Within r²SCAN-D4//ωB97X-D3(BJ), the NiPr$_2$⁺ (rearranged structure) + BCl$_2$⁻ ion-pair channel of electron collisions with BCl$_2$(NiPr$_2$) in the gas phase (remark: not checked against measurements) is found to have a thermochemical threshold E$_{th}$(0 K) of 8.44 eV. Within HSE06 ΔSCF on r²SCAN+rVV10 geometries, an N atom (in C9H17HfN2; bonded to 2 C and Hf, and to Si of the surface) of the adsorbed product of the step HfCp(NMe2)3 → Hf(C5H5)(NMe2)2* + NMe2* on clean (100) surface of silicon with p(2×2) ordering of buckled dimers (θ = 0.85 nm⁻²) (remark: not checked against measurements; the product may have lower forms) is found to have a core-level shift of N 1s, referenced to N bonded to 2 C and Hf in isolated HfCp(NMe2)3, mean of 3 such atoms of 1.64 eV. V_O in a-In-Ga-O (In:Ga = 3:1) (structure 4, 180 atoms per cell) was studied in HISS + transition-state theory with r²SCAN prefactors (remark: a learned potential made the glass; not checked against measurements; corrected for the glass's own relaxation; a lower path may be missing), where its lg(D$_0$ / cm² s⁻¹), charge state +2, Arrhenius fit over 100–400 °C equals -1.1. Within rev-vdW-DF2, the reaction WOCl4(g) + CO(g) → W(s) + CO2(g) + 2 Cl2(g) (remark: this method missed its lab check, putting depositions too far uphill) is found to have an E$_{elec}$(products) − E$_{elec}$(reactants) of 4.00 eV, a reaction free energy at 200 °C with each gas at 1 bar of 3.53 eV, a reaction free energy at 300 °C with each gas at 1 bar of 3.43 eV and a reaction free energy at 400 °C with each gas at 1 bar of 3.33 eV. the gas-phase abstraction Rh(EtCp)(CO)2 + H → Rh(cyclo[C(CHCH3)CHCHCHCH])(CO)2 + H2 was studied in PW6B95-D3(BJ)//ωB97X-D3(BJ) (remark: the same calculation in ωB97M-V missed its lab check on activation energies), where its enthalpy barrier at 298 K with respect to the free reactants on the doublet potential energy surface equals 11.9 kJ/mol. CH$_2$NH$_2$(ads) → CHNH$_2$(ads) + H(ads) on Al-terminated D023-ZrAl$_3$(110) was studied in harmonic transition-state theory on optB88-vdW//rev-vdW-DF2 (remark: the same calculation in rev-vdW-DF2 missed its lab check on barriers), where its base-10 logarithm of the forward reaction rate constant in s⁻¹ at 200 °C equals -0.9, its base-10 logarithm of the forward reaction rate constant in s⁻¹ at 300 °C equals 1.5, its base-10 logarithm of the forward reaction rate constant in s⁻¹ at 400 °C equals 3.2 and its log10 of the reverse rate constant in s⁻¹ at 300 °C, per site at unit coverages equals 7.9. the gas-phase dissociative ionization e⁻ + P(SMe)3 → P(SMe)2⁺ + SMe + 2 e⁻ was studied in PBE0-D3(BJ)//ωB97X-D3(BJ) (remark: not checked against measurements), where its thermochemical threshold E$_{th}$(0 K) equals 9.35 eV. Within HSE06 ΔSCF, an O atom (bonded to 4 Hf at 2.12 to 2.31 Å; 2.5 Å from the defect's centre; 5.2 Å into the monoclinic HfO2 from the interface) at an O vacancy (charge 0; 5.9 Å into the monoclinic HfO2 from the interface) in a stack of layer of (001)-oriented m-HfO$_2$ with an amorphous SiO$_2$ underlayer (remark: atoms' shifts narrowly missed their lab check; one small model of the interface) is found to have an O 1s XPS chemical shift from the mean line inside the monoclinic HfO$_2$ layer of the defect-free stack of 0.40 eV. the reaction Ru(chd)(CO)3* → Ru(chd)(CO)2* + CO* on Ru(10-15) precovered with 5.9 CO per nm² (1.69 nm² cell, chd: 1,3-cyclohexadiene) was studied in harmonic transition-state theory on r²SCAN+rVV10//rev-vdW-DF2 (remark: the same calculation in rev-vdW-DF2 missed its lab check on clean surfaces' barriers; may be too fast, as any rise to the separated fragments isn't counted), where its base-10 logarithm of the forward reaction rate constant in s⁻¹ at 200 °C equals 11.8, its base-10 logarithm of the forward reaction rate constant in s⁻¹ at 300 °C equals 12.0 and its base-10 logarithm of the forward reaction rate constant in s⁻¹ at 400 °C equals 12.2. Within ωB97X-V, the activated complex through which CH$_4$ oxidatively adds to Ru(C$_6$H$_6$) in the gas phase to yield RuH(C$_6$H$_6$)(CH$_3$) (singlet PES, step 1/2) (remark: spin-contaminated) is found to have a C–H distance (bond broken in the reaction) of 1.13 Å, a Mayer bond index of the C-H bond that the reaction cleaves of 0.88, a d(Ru–C) for the bond formed by the reaction of 2.71 Å, a Ru-C MBO (bond formed on reaction) of 0.17, a d(Ru–H) for the bond formed by the reaction of 2.00 Å and a Ru-H MBO (bond formed on reaction) of 0.14. Within rev-vdW-DF2, the decomposition of AlH(CH$_3$)$_2$* to AlH(CH$_3$)* + CH$_3$* on the (110) face of RhAl terminated by both aluminum and rhodium and carrying 15.8 Al adatoms per square nanometer (lateral cell area: 1.01 nm²) (remark: this method missed its lab check on clean surfaces' barriers; the surface itself rearranges) is found to have an activation energy from the adsorbed reactant of 0.02 eV and an E$_{TS}$ − E(gas-phase reactant) of -1.47 eV. gaseous RuO2(OH)2 (name: dihydroxodioxoruthenium) was studied in G0W0@ωB97X-D3(BJ)//ωB97X-D3(BJ) (remark: not checked against measurements), where its binding energy of the occupied level numbered 13 from the HOMO, degenerate sets counted once equals 29.3 eV, its binding energy of the occupied level numbered 14 from the HOMO, degenerate sets counted once equals 29.9 eV and its binding energy of the occupied level numbered 15 from the HOMO, degenerate sets counted once equals 31.1 eV. Within PBEsol, the band of the Si-O stretch of OH bonded to Si (the 3rd highest in wavenumber of 3 such; one mode per cell) at the reacting site after the step (O)2Hf(NEtMe)2* + H2O → (O)2Hf(NEtMe)(OH)* + HNEtMe (earlier: Hf(NEtMe)4 binds at O-H and loses NEtMe as HNEtMe, then the grafted group loses NEtMe as HNEtMe to another O-H) on amorphous SiO$_2$ surface with 4.1 OH groups per nm² (A$_{cell}$ = 1.5 nm²) (remark: one small patch, and a learned potential made the glass; the product may have lower forms) is found to have a mean length of the bonds involved in the stretch of 1.650 Å. C-covered Ni$_2$Al$_3$(10-11) surface with Al termination (atomic C adlayer) (lateral cell area: 1.21 nm²) was studied in optB88-vdW//rev-vdW-DF2 (remark: not checked against measurements; the surface itself rearranges), where its average formation energy per adsorbate at a coverage of 9.9 nm⁻², relative to gas-phase CH$_4$ and H$_2$ equals 1.82 eV and its average formation energy per adsorbate at a coverage of 12.4 nm⁻², relative to gas-phase CH$_4$ and H$_2$ equals 2.10 eV. AlI3 adsorbed on Al/Co-terminated CoAl(110) precovered with 3.3 CH2CHCH2 per nm² (0.91 nm² cell) was studied in r²SCAN+rVV10//rev-vdW-DF2 (remark: the same calculation in rev-vdW-DF2 missed its lab check on clean surfaces; an adsorbate has partly split; it may split as it lands; a ligand has nearly left the adsorbed molecule; the slab's lower magnetic state isn't used), where its change in E$_{ads}$ with respect to the pristine surface (positive = less strongly bound) equals 1.38 eV. the aqueous conversion of [Ce(CHO2)(H2O)7]²⁺ (dodecahedral, doublet, ligand bound by 1 carboxyl O) to [Ce(CHO2)(H2O)8]²⁺ (tricapped trigonal prismatic, doublet, ligand bound by 1 carboxyl O) (balanced by liquid water; ligand, in any protonation state: formate) was studied in PBE0-D3(BJ)/SMD//B3LYP-D4 with no outer waters (remark: not checked against measurements), where its standard Gibbs free energy change at 25 °C equals 7.2 kJ/mol. A top Pb atom (originally bonded to 7 F) carrying 2 NMe2 (the surface has 2 F fewer) on β-PbF$_2$(111) surface (A = 1.35 nm² per surface cell) was studied in r²SCAN+rVV10, where its net Bader charge on the Pb atom equals 1.43 e, its total net charge on the ligands (Bader) equals -1.14 e, its displacement of the Pb atom away from the surface equals 0.22 Å, its shortest surface bond of the Pb atom equals 2.32 Å and its residual coordination number of the Pb atom to the surface equals 1. Vacancy-mediated In diffusion in ZrC (space group Fm-3m, cubic) (substituting for Zr, as a complex with a vacant Zr site) was studied in r²SCAN (remark: not checked against measurements; a lower path may be missing; activation energies built on it missed their lab check), where its migration barrier in all three dimensions equals 5.10 eV and its E$_{saddle}$,max (solute hops) − E$_{min}$ (solute–vacancy pair) equals 4.70 eV. Within ωB97X-D3(BJ), the transition state of the gas-phase protolysis Ti(CH3)2Cp2 + HCl → Ti(CH3)2CpCl + CpH (along the singlet reaction coordinate) is found to have a r(Ti–C) for the bond being broken of 2.52 Å, a Ti-C Mayer bond order (breaking bond) of 1.06, a r(H–Cl) for the bond being broken of 1.87 Å, a H-Cl Mayer bond order (breaking bond) of 0.29, a distance between the Ti and Cl atoms of the bond being made of 3.25 Å and a Mayer bond order of the forming Ti-Cl bond of 0.33. Within ωB97X-D3(BJ), the gas-phase silylation TaH3Cp2 + Si2H6 → TaH2(SiH3)Cp2 + SiH4 is found to have a reaction entropy ΔS$_r$ (298 K, 1 bar) of -15.9 J/(mol K) and a ZPE contribution to the enthalpy of reaction of 2.0 kJ/mol. An O atom (neighbours Zn at 1.91 Å (which has 4 O), Zn at 1.97 Å (3 O), In at 2.04 Å (4 O); 2.39 Å from the defect) at an O vacancy (charge 0; the missing O was bonded to 2 In and 2 Zn; nearest metals Zn at 1.6 Å, Zn at 1.8 Å, In at 1.8 Å, In at 2.5 Å and Zn at 3.7 Å) in amorphous In-Ga-Zn oxide (In:Ga:Zn = 3:1:1) was studied in r²SCAN (remark: not checked against measurements; a learned potential made the glass; with the core hole its sign may differ), where its initial-state ΔBE(O 1s) vs. the O mean in the defect-free film equals -0.14 eV and its defect-induced initial-state shift in the O 1s binding energy of the same atom equals 0.52 eV. La-substituted Hf site at the (110) twin boundary of monoclinic-phase HfO$_2$ (substituting on the most open Hf site, charge -1, one solute atom per 1.15 nm²) was studied in r²SCAN (remark: not checked against measurements; no finite-size charge correction), where its energy change on moving the solute from a substitutional site in bulk HfO$_2$ to the segregation site equals -0.52 eV. An O atom (bonded to 2 In and 1 Ga; to 1 In, 1 Ga and 1 Zn without the defect; 1.93 Å from the defect) at an O vacancy (charge +2; the missing O was bonded to 1 In and 2 Ga; nearest metals In at 1.8 Å, Ga at 2.2 Å, Ga at 2.5 Å, In at 3.2 Å and Ga at 3.5 Å) in non-crystalline In–Ga–Zn oxide with [In]:[Ga]:[Zn] = 1:4:1 was studied in LAK on r²SCAN geometries (remark: such values missed their lab check; a learned potential made the glass; includes a lasting rearrangement of the glass), where its ¹⁷O NMR quadrupolar coupling parameter C_Q equals 6.53 MHz. Within rev-vdW-DF2, gaseous Ir2(cod)2Cl2 (from the crystal with space group Pbca, 8 formula units per primitive cell) is found to have a permanent dipole moment of 2.93 D, an average Ir–Cl bond length of 2.402 Å, an average Ir–C bond length of 2.110 Å and an average distance between bridged Ir atoms of 2.905 Å.